Calculated properties

crystal; symmetry; system; experiment; theory; remark; result
(110)-oriented Ni2Cu3 surface; I4/mmm, No. 139; 3.5 Å thick; -; DFT-PBEsol; -; vacuum work function 4.97 eV
Ge3Si; P3m1; neutral Si vacancy (site 2 of 2), 32-atom cell; -; DFT-PBE; -; "mean outward NN displacement Δr around the defect -0.108 Å; largest displacement magnitude among host-lattice atoms 0.500 Å"
PbCd4Se5; Imm2; (100) surface, 6.6 Å film; -; optB88-vdW; -; theoretical Eg^dir 1.236 eV
rutile (titania); -; neutral lithium at an interstitial site, periodic cell with 24 atoms; undoped TiO2 (rutile, P42/mnm): band gap 3.0 eV (bulk); PBE0; doubtful: the k-mesh, or the interpolation on it, may be too coarse; "theoretical width of the largest electronic gap close to EF 3.461 eV; cell spin magnetic moment 0.250 Bohr magnetons; largest single-site spin moment (m_max) 0.037 Bohr magnetons"